- ZrCu4Ge2 [P4_2/mnm]: r²SCAN average Bader volume of Zr 14.9 Å^3, average Bader volume of Cu 12.4 Å^3, average Bader volume of Ge 17.4 Å^3
- Sc2IrPdGa4 [Amm2]: r²SCAN average Bader volume of Sc 11.4 Å^3, average Bader volume of Ir 24.3 Å^3, average Bader volume of Pd 21.1 Å^3, average Bader volume of Ga 16.4 Å^3
- Cs2NaVCl6 [Fm-3m]: r2SCAN+U+rVV10 average Bader volume of Cs 35.5 Å^3, average Bader volume of Na 8.8 Å^3, average Bader volume of V 9.3 Å^3, average Bader volume of Cl 30.2 Å^3
- perovskite SrBiO3: r²SCAN average Bader volume of Sr 17.0 Å^3, average Bader volume of Bi 14.9 Å^3, average Bader volume of O 15.2 Å^3